Formula  Space group  Theory  Remark  Energy of mixing from Mg5ZnO6 and Cd5ZnO6 in the C2/m structure [meV/atom]
MgCd4ZnO6  Cm  r²SCAN+D3(BJ)  doubtful: it includes the strain energy of another functional's geometry  32.47